Calculated properties

At the r²SCAN-D4//ωB97X-D3(BJ) level, the gas-phase dissociative electron attachment e⁻ + CrOF → CrO⁻ + F (remark: not checked against measurements; a ground state's spin is unsure) shows a thermochemical threshold energy at 0 K of 4.42 eV.
At the r²SCAN+rVV10 level, HfCl4 adsorbed on a full inhibitor layer of butanethiol (bound by BuSH + OH* → C4H9S* + H2O; 5.7 per nm²) on wurtzite CoO(0001) with 5.7 bridging OH per nm² (a model of native cobalt oxide) (1.40 nm² cell) shows a shortest distance from the molecule's Hf to an inhibitor's H of 2.86 Å, a height of the precursor's Hf above the undisturbed layer's top heavy atom of 3.4 Å and a net Bader charge of the adsorbed molecule of 0.00 e.
According to HSE06 on r²SCAN geometries, a Zn atom (bonded to 4 O; 3.88 Å from the defect) at an O vacancy holding one H (charge -1; as H on metal; the missing O was bonded to 1 Ga and 3 Zn; nearest metals Zn at 2.0 Å, Ga at 2.0 Å, In at 2.1 Å, Zn at 2.8 Å and Ga at 2.9 Å) in amorphous InGaZnO4 (cooled at 3 K/ps) (remark: such values missed their lab check; a learned potential made the glass; metals trap two of the electrons, and in HSE06 such forms are almost never as stable as charge +1) has a quadrupole coupling C_Q of ⁶⁷Zn of -18.9 MHz.
At the ωB97X-D3(BJ) level, an intermediate in the gas-phase formation of Ga(C₂H₅)₂Cl and Al(C₂H₅)Cl₂ from Ga(C₂H₅)₃ and AlCl₃ via ligand exchange (singlet, with both the old and the new bonds) shows a Al-C distance (bond that the reaction forms) of 2.04 Å and a Al-C Mayer bond order (bond that the reaction forms) of 0.76.
At the HISS level, N_O defect near the interface between amorphous HfO₂ and the amorphous InGaZn₄O₇ beneath it (2.7 Å into the amorphous InGaZn4O7 from interface 1) (remark: one site in one model; the glass itself may hold the carrier; the same calculation in HSE06 missed its lab check) shows a transition level above valence band of amorphous InGaZn4O7 (0/-1) of 2.60 eV.
According to ωB97M(2)//PBE0-D3(BJ), the gas-phase reaction BiH2Et → BiH + C2H6 (remark: not checked against measurements; a structure keeps a stray imaginary mode; the products need a change of spin) has an activation enthalpy at 298 K (one step) of 147.7 kJ/mol.
According to r²SCAN+rVV10, the reaction La(HCOO)2* + F* + HCOOH(g) → La(HCOO)3* + HF(g) at a top La atom (originally bonded to 9 F) on LaF₃(0001) (1.33 nm² cell) (remark: not checked against measurements) has a reaction energy of the ligand's uptake of -0.04 eV.
At the ωB97M-V/SMD//B3LYP-D4 level, the second transition state in the aqueous cleavage of the Si-O bond of Si(OH)2F-OSiH3 (a cluster model of SiO2) by acid hydrolysis with H3O⁺ (no further explicit waters, etchant at 1 mol/L, associative path; at this point: Si-O breaks) shows a Si-O Wiberg bond order (bond to the leaving group) of 0.04, an intrinsic atomic orbital charge on the central Si of 2.06 e and an intrinsic atomic orbital charge on the leaving O of -0.88 e.
According to B3LYP-D4/C-PCM, the second intermediate in the aqueous cleavage of the Ge-Ge bond of Ge(GeH3)(OH)2-GeH3 (a cluster model of germanium) by water (helped by NH3) (3 further explicit waters, etchant at 1 mol/L, associative path; at this point: with the bond broken and a new group on the center) has a Ge-Ge distance (bond to the leaving group) of 4.246 Å.
At the LC-ωPBE-D3(BJ)/SMD//B3LYP-D4 level, ethylenediamine-assisted hydrolysis of the Si–Ge bond in Si(GeH₃)(OH)₂-GeH₃ (SiGe cluster model) in aqueous solution (3 further explicit waters, etchant at 1 mol/L, associative path) (remark: this method missed its lab check; the change with temperature is unreliable; ωB97M-V's barriers for Ge and SiGe are far above those from measured etch rates) shows a log10 of the Eyring rate per bond in s⁻¹ (80 °C, 1 mol/L of etchant) of 4.9.
At the r²SCAN-D4//ωB97X-D3(BJ) level, the gas-phase dissociation FeBr(CO)4 → FeBr(CO)3 + CO (remark: not checked against measurements; a ground state's spin is unsure) shows a bond dissociation energy at 0 K of 1.34 eV.
According to r²SCAN+rVV10, initially bare NiAl(110), after adsorbing 17.3 Cl per nm² (0.92 nm² cell) (remark: a rebuilt layer, which a real surface needn't reach; this method missed its lab check on level shifts) has a work function of 6.42 eV and a change in work function from the unmodified surface of 1.54 eV.
According to rev-vdW-DF2, RhI adsorbed on Si-terminated MnP-type RhSi(011) (axes b < a < c) (remark: this method missed its lab check) has a formation energy (against Rh(s), HI(g) and H2(g)) of -1.32 eV.
At the hybrid DFT (HSE06) level, a Cu(Li) center in ferroelectric LiO₃Ta (remark: this method missed its lab check on levels) shows an emission width at 300 K (hole capture at charge 0) of 0.71 eV.
According to r²SCAN+rVV10, polar orthorhombic (Pca21) Hf0.5Zr0.5O2 with Mg on 3.12% of the cation sites and compensating vacancies on 1.56% of the O sites ((001) film at -1% biaxial strain, one quasi-random Zr16Hf15MgO63 cell) has an effective coordination number of O of 3.4 and a mean bond length of O of 2.126 Å.
According to rev-vdW-DF2, the bond-breaking step MoOCl₄* → MoOCl₃* + Cl* on zinc-precovered molybdenum (110), 14.3 Zn nm⁻² (1.12 nm² cell) (remark: DFT didn't follow the whole path) has a Mo-Cl distance in the transition state (breaking bond) of 2.94 Å, a magnitude of the transition state's imaginary frequency (rigid slab) of 94 cm-1, a net Bader charge on the adsorbate in the transition state of -1.25 e and a zero-point correction to the forward barrier of -0.02 eV.
At the DFT (r2SCAN) level, a Zn atom (neighbours O at 2.01, 2.03 and 2.07 Å; H at 1.65 Å; nearest metal Zn at 2.63 Å; 1.65 Å from the defect) at an O vacancy holding one H (charge -1; as H on metal; the missing O was bonded to 1 In and 2 Zn; nearest metals Zn at 1.9 Å, Zn at 2.3 Å, Zn at 2.9 Å, In at 2.9 Å and Zn at 3.3 Å) in a-In–Ga–Zn–O with cation ratio In:Ga:Zn = 1:1:2 (remark: not checked against measurements; a learned potential made the glass; it may ionize in a larger cell; metals trap two of the electrons, and in HSE06 such forms are almost never as stable as charge +1; includes a lasting rearrangement of the glass; without the cell's charged background, about 0.2 eV higher per unit of positive charge; with the core hole its sign may differ) shows an initial-state Zn 1s binding-energy shift (relative to its element's mean in the defect-free film) of 0.81 eV and an initial-state Zn 1s binding-energy shift (relative to the same atom without the defect) of 0.80 eV.
At the hybrid DFT (HSE06) level, a Cl(O) center in cubic O₃Y₂ in Ia3̄ (remark: a lower state may be missing; this method missed its lab check on levels) shows an emission width at 300 K (hole capture at charge 0) of 0.67 eV.
At the DFT (r2SCAN) level, an Asᵢ center in gallium nitride GaN shows a distance from the As atom to its nearest neighbour, N (charge +3) of 1.80 Å, a distance from the As atom to its nearest neighbour, N (charge +1) of 1.87 Å, a distance from the As atom to its nearest neighbour, N (charge 0) of 1.78 Å and a distance from the As atom to its nearest neighbour, N (charge -1) of 1.84 Å.
According to ωB97M-V/C-PCM//B3LYP-D4, Si–N bond cleavage in Si(NH₂)₂(OH)-NHSiH₃ (silicon nitride cluster model) via acid hydrolysis with aqueous H₃O⁺ (3 further explicit waters, etchant at 1 mol/L, associative path) (remark: this method missed its lab check; probably overstates the barrier, as another protonated group would leave first; ωB97M-V's Si-N barriers are far below those from measured etch rates) has a Gibbs energy barrier at 25 °C (largest rise from the reactants or any minimum reached first) of 56.4 kJ/mol and a log10 of the Eyring rate per bond in s⁻¹ (25 °C, 1 mol/L of etchant) of 2.9.
According to r²SCAN with HSE06 band edges, Ag on Al's site in wurtzite AlN in P63mc (remark: such peaks were too low in GaN) has an emission peak if radiative (electron capture at charge -1) of 2.24 eV.
At the optB88-vdW//rev-vdW-DF2 level, NH₂* → NH* + H* on the Ni/Si-terminated NiSi(010) surface (lattice parameters b < a < c) (remark: the same calculation in rev-vdW-DF2 missed its lab check) shows an activation barrier from the adsorbed reactant of 1.09 eV.
At the r²SCAN molecular dynamics level, one impact of a neutral 50 eV Ar atom on Si(100)-(2×1), with one Cl on each dimer atom (incident at 75° from the normal, on a line that passes 0.97 Å from Cl 1.9 Å above the top and 0.70 Å from Cl 1.9 Å above the top, slab at 0 K, depths below the host's highest atom, negative above it) (remark: one trajectory, not a mean) shows a distance from the projectile to its nearest atom (at 0.8 fs) of 3.72 Å, a distance from the projectile to its nearest atom (at 5 fs) of 3.42 Å, a distance from the projectile to its nearest atom (at 9.2 fs) of 3.21 Å, a distance from the projectile to its nearest atom (at 13.4 fs) of 3.14 Å, a distance from the projectile to its nearest atom (at 17.6 fs) of 3.19 Å and a distance from the projectile to its nearest atom (at 21.7 fs) of 3.16 Å.
At the r²SCAN ΔSCF on r²SCAN+rVV10 geometries level, an O atom (bonded to 2 O) of intact adsorbed O3 on adsorbate-free Cu(111) (coverage 1.14 per nm²) (remark: not checked against measurements; at best metastable, as a reacted form is lower) shows a core-level O 1s binding-energy shift (relative to O bonded to 2 O in gaseous O3, after adding the adsorbate-free surface's work function) of -10.23 eV, an initial-state part of the O 1s shift (relative to O bonded to 2 O in gaseous O3, after adding the adsorbate-free surface's work function) of -5.09 eV and a final-state (screening) part of the O 1s shift (relative to O bonded to 2 O in gaseous O3, after adding the adsorbate-free surface's work function) of -5.14 eV.